Calculated properties

When Rh2GaB2 (I4/mmm) is calculated with HSE06 hybrid DFT, the formation energy is -0.49 eV/atom.